DFT results

## SrBeAsH (space group P4/nmm, #129), neutral point defect H_{i}, 32-atom cell
DFT (LDA) results
calculated widest gap in the density of states around E_F: 0.947 eV
calculated ε(lowest unoccupied) − ε(highest occupied): 0.000 eV

## Ca2SnS4 (space group Pbam, #55), neutral point defect V_{Sn}, 28-atom cell
DFT (LDA) results
remark: doubtful: the moment doesn't fit the electron count, so bands are partly filled on this k-mesh
calculated widest gap in the density of states around E_F: 0.662 eV
calculated ε(lowest unoccupied) − ε(highest occupied): 0.000 eV
observed: undoped Ca2SnS4 (orthorhombic): band gap 2.32 eV

## ZnSnSi2O7 (space group C2/c, #15), neutral point defect Sn_{i}, 44-atom cell
GW (G0W0@HSE06) results
calculated widest gap in the density of states around E_F: 3.888 eV
calculated ε(lowest unoccupied) − ε(highest occupied): 3.888 eV

## 2H-SnS2, neutral point defect S_{Sn}, 27-atom cell
rev-vdW-DF2 results
calculated widest gap in the density of states around E_F: 1.222 eV
calculated ε(lowest unoccupied) − ε(highest occupied): 1.222 eV
observed: undoped SnS2 (P-3m1): band gap 2.17 eV

## Pb2HfSnO6 (space group R3, #146), point defect Al_{Pb} (site 1 of 2), 1 in 6
vdW-DF-cx results
calculated widest gap in the density of states around E_F: 1.306 eV
calculated ε(lowest unoccupied) − ε(highest occupied): 0.138 eV

## Fe4TiSi3 (space group P4/mmm, #123)
DFT-HSE06 results
calculated widest gap in the density of states around E_F: 1.140 eV
calculated ε(lowest unoccupied) − ε(highest occupied): 1.140 eV

## Ba2SH2 (space group P-3m1, #164), point defect Se_{S}, 1 in 6
DFT (LDA) results
calculated widest gap in the density of states around E_F: 1.794 eV
calculated ε(lowest unoccupied) − ε(highest occupied): 1.794 eV

## Pb2CdS3 (space group P-3m1, #164), neutral point defect V_{Pb}, 24-atom cell
DFT-HSE06 results
calculated widest gap in the density of states around E_F: 1.205 eV

## Ag2AuGaF6 (space group C2/m, #12), neutral point defect Cu_{i}, 30-atom cell
evGW0@r2SCAN results
calculated widest gap in the density of states around E_F: 2.262 eV
calculated ε(lowest unoccupied) − ε(highest occupied): 2.262 eV

## CsNa2Bi (space group R-3m, #166)
r2SCAN+rVV10 results
calculated widest gap in the density of states around E_F: 0.300 eV
calculated ε(lowest unoccupied) − ε(highest occupied): 0.300 eV

## Al7P2As3Sb2 (space group R3m, #160), point defect C_{P} (site 2 of 2), 1 in 8
DFT (LDA) results
calculated widest gap in the density of states around E_F: 0.323 eV
calculated ε(lowest unoccupied) − ε(highest occupied): 0.000 eV

## K3CuC4N4 (space group R3c, #161)
r2SCAN+D3(BJ) results
calculated widest gap in the density of states around E_F: 4.369 eV
calculated ε(lowest unoccupied) − ε(highest occupied): 4.369 eV